Computed values

TiGe2O6 (C2, No. 5), on the lattice of TiSi2O6
functional: HSE06
calculated Eg: 6.02 eV